DFT results

ZrSi2 [Cmcm], dissolved Au, rich limits set by the pure elements or spontaneous vacancies, ignoring other compounds
functional: RPBE on r²SCAN geometries
remark: the same calculation in r2SCAN missed its lab check
activation energy for Zr-vacancy-mediated diffusion at equilibrium under Zr-rich conditions, referenced to the most stable site: 10.87 eV
Q (V_Si mechanism, equilibrium, Zr-rich, from the most stable site): 1.43 eV
Q (V_Zr mechanism, equilibrium, Si-rich, from the most stable site): 6.72 eV
activation energy for Si-vacancy-mediated diffusion at equilibrium under Si-rich conditions, referenced to the most stable site: 2.26 eV

α-cristobalite SiO2(101) with 4.9 single silanols per nm², band of the O-H stretch of hydrogen-bonded OH bonded to Si (the 2nd highest in wavenumber of 3 such; one mode per cell) at the reacting site after the step O-SiMe3* + Sn(NMe2)4 → O-Sn(NMe2)3* + SiMe3(NMe2) (earlier: SiMe3(NMe2) binds at O-H and loses NMe2 as HNMe2), 1.6 nm² cell
functional: r²SCAN+rVV10
remark: such values missed their lab check in r2SCAN+rVV10; the product may have lower forms; rough for a hydrogen-bonded group
0→1 transition wavenumber (Morse oscillator estimate): 2924 1/cm